Compound	Symmetry	Case	Theory	Remark	Result
rhombohedral intermetallic RuAu$_{4}$	R$\bar{3}$m	point defect Pt$_\text{Ru}$, +1.5% biaxial strain in the (0001) plane (cubic {111}), 25% Pt substitution	PBE	-	density of states within about 0.4 eV of the Fermi level 0.674 states/eV per atom; spin polarisation near the Fermi level -9.42 %; net spin moment of the cell 2.953 μB; largest spin moment on one atom 0.865 μB
triclinic Ta$_{5}$NbC$_{2}$N	P1	-	PBEsol	-	density of states within about 0.4 eV of the Fermi level 0.350 states/eV per atom
rhombohedral aluminum zirconium carbide Al$_{4}$Zr$_{2}$C$_{5}$	R$\bar{3}$m	point defect Sn$_\text{Al}$ (site 2 of 2), Sn doping level: 25%	LAK	-	density of states within about 0.4 eV of the Fermi level 0.099 states/eV per atom
tetragonal lanthanum hydride La$_{2}$H$_{5}$	I4$_{1}$/amd	point defect V$_\text{La}$ (q = 0), 28 atoms per supercell	LDA	-	density of states within about 0.4 eV of the Fermi level 0.099 states/eV per atom
hexagonal TaMoS$_{2}$Se$_{2}$	P$\bar{6}$m2	point defect Bi$_\text{Ta}$, 1 out of 4	PBE+D3(BJ)	-	density of states within about 0.4 eV of the Fermi level 0.235 states/eV per atom
A15 Ta$_{3}$Sb	-	-	WC	-	density of states within about 0.4 eV of the Fermi level 0.468 states/eV per atom
cubic zirconium titanium carbide Zr$_{3}$TiC$_{4}$	Pm$\bar{3}$m	point defect Ti$_\text{Zr}$ (q = 0), 32 atoms per supercell	r2SCAN	-	density of states within about 0.4 eV of the Fermi level 0.141 states/eV per atom
FeB-type TiSi	Pnma	-	PBE	-	density of states within about 0.4 eV of the Fermi level 0.423 states/eV per atom
C14 Laves phase TaFe$_{2}$	-	point defect Ru$_\text{Fe}$ (site 2 of 2), Ru doping level: 12.5%	RPBE	doubtful	density of states within about 0.4 eV of the Fermi level 1.199 states/eV per atom; spin polarisation near the Fermi level -1.68 %; net spin moment of the cell 3.211 μB; largest spin moment on one atom 1.025 μB
tetragonal KLaFeTaO$_{6}$	P4mm	point defect N$_\text{O}$ (site 1 of 4), N doping level: 16.7%	PBEsol	not the ground state	density of states within about 0.4 eV of the Fermi level 0.256 states/eV per atom; spin polarisation near the Fermi level -38.20 %; net spin moment of the cell 3.369 μB; largest spin moment on one atom 2.492 μB
InMo	Pm-3m	-	optB88-vdW	-	density of states within about 0.4 eV of the Fermi level 1.200 states/eV per atom
rhombohedral intermetallic Hf$_{3}$W$_{3}$Bi$_{2}$	R32	-	PBE	-	density of states within about 0.4 eV of the Fermi level 0.598 states/eV per atom
orthorhombic tungsten molybdenum nitride W$_{2}$MoN$_{3}$	Amm2	point defect P$_\text{N}$ (next to 4 Mo and 2 W), doped with 16.7% P, biaxially strained by +1% in the (001) plane ({10-10} in parent hexagonal indices)	optB88-vdW	-	density of states within about 0.4 eV of the Fermi level 0.508 states/eV per atom
Pt4GeSi3	Pm	Al substituting for Si (site 2 of 3), 1 in 12	PBEsol	-	density of states within about 0.4 eV of the Fermi level 0.247 states/eV per atom
Hf3Zr2N5	C2/m	O substituting for N (site 3 of 3), 10% O	PBEsol	-	density of states within about 0.4 eV of the Fermi level 0.313 states/eV per atom
orthorhombic Nb$_{2}$CN	Pmm2	point defect H$_\text{i}$ (q = 0), 32 atoms per supercell	LDA	-	density of states within about 0.4 eV of the Fermi level 0.474 states/eV per atom
cubic intermetallic MgAg$_{2}$	Fd$\bar{3}$m	-	LDA	-	density of states within about 0.4 eV of the Fermi level 0.393 states/eV per atom
PdNiSi4	R-3m	neutral Ni vacancy, 24-atom cell	PBE	-	density of states within about 0.4 eV of the Fermi level 0.321 states/eV per atom
cubic nickel silicide Ni$_{2}$Si	Fm$\bar{3}$m	-	PBE	doubtful	density of states within about 0.4 eV of the Fermi level 0.551 states/eV per atom
cubic intermetallic NaAu$_{2}$	Fd$\bar{3}$m	-	LDA	doubtful: the k-mesh, or the interpolation on it, may be too coarse	density of states within about 0.4 eV of the Fermi level 0.257 states/eV per atom
orthorhombic intermetallic FePtPdNi	Pmmm	-	r2SCAN	-	density of states within about 0.4 eV of the Fermi level 0.655 states/eV per atom; spin polarisation near the Fermi level -57.54 %; largest spin moment on one atom 3.435 μB
monoclinic tungsten molybdenum silicide W$_{2}$Mo$_{3}$Si$_{3}$	C2/c	point defect Al$_\text{Si}$ (next to 4 Mo, 2 Si and 4 W), 1 out of 12	PBEsol	-	density of states within about 0.4 eV of the Fermi level 0.577 states/eV per atom
tetragonal Al$_{2}$AsN	P$\bar{4}$m2	-	PBE	-	density of states within about 0.4 eV of the Fermi level 0.203 states/eV per atom
ZrTaTe4	P-3m1	-	LDA	-	density of states within about 0.4 eV of the Fermi level 0.503 states/eV per atom
monoclinic cobalt platinum nickel silicide CoPtNi$_{2}$Si$_{4}$	P2$_{1}$/m	point defect Zn$_\text{Si}$ (next to 2 Co, 3 Ni, 1 Pt and 2 Si), Zn doping level: 6.25%	PBEsol	-	density of states within about 0.4 eV of the Fermi level 0.297 states/eV per atom
orthorhombic Cu$_{8}$SbAs$_{3}$	Amm2	point defect P$_\text{As}$ (site 1 of 2), 1 out of 6	r2SCAN	-	density of states within about 0.4 eV of the Fermi level 0.307 states/eV per atom
cubic intermetallic Pt$_{3}$Hg	Pm$\bar{3}$m	point defect Zn$_\text{Hg}$, 1 out of 8	PBEsol	-	density of states within about 0.4 eV of the Fermi level 0.857 states/eV per atom
TiTaNbC3	I4mm	-	LDA	-	density of states within about 0.4 eV of the Fermi level 0.317 states/eV per atom
Ru2Al3	I4/mmm	-	WC	-	density of states within about 0.4 eV of the Fermi level 0.319 states/eV per atom
hexagonal Cs$_{2}$GeCS	P$\bar{6}$m2	-	PBEsol	-	density of states within about 0.4 eV of the Fermi level 0.502 states/eV per atom
cubic intermetallic Zr$_{3}$Sn	Fm$\bar{3}$m	-	PBE	-	density of states within about 0.4 eV of the Fermi level 1.182 states/eV per atom
WCrGe2Si2	Amm2	Ni substituting for Si (next to 3 Cr, 5 Ge and 2 W), 1 in 12	PBE	-	density of states within about 0.4 eV of the Fermi level 0.413 states/eV per atom; spin polarisation near the Fermi level -6.81 %; largest spin moment on one atom 0.204 μB